When Br2CeCl4K2 (space group No. 12) is calculated with r2SCAN+rVV10, the K/G is 3.31, the longitudinal acoustic velocity is 2.49 km s⁻¹, the shear-wave speed c_s is 1.16 km s⁻¹, the Debye sound velocity v_D is 1.30 km s⁻¹, the T_D is 123 K and the κ_ph,min is 0.27 W m-1 K-1.